Simulation summary

Al adatom (single) on Al(111), top layer Al_3W in composition by transition-state theory on RPBE with r²SCAN+rVV10's prefactor (remark: not checked against measurements; the added element's arrangement is assumed) -> hopping rate per path in the easiest direction at 25 °C 370 s⁻¹, hopping rate per path in the easiest direction at 100 °C 38000 s⁻¹, hopping rate per path in the easiest direction at 250 °C 7.5e+06 s⁻¹, hopping rate per path in the easiest direction at 400 °C 1.4e+08 s⁻¹